| Formula | System | Functional | Remark | Total energy relative to the perovskite end members (0.5 BaTiO₃ + 0.5 BaZrO₃) [meV per formula unit] |
|---|---|---|---|---|
| (111) BaTiO₃/BaZrO₃ perovskite SL | 2 and 2 cation planes in turn, stress-free | HSE06 on r²SCAN+rVV10 geometries | not checked against measurements | 44.5 |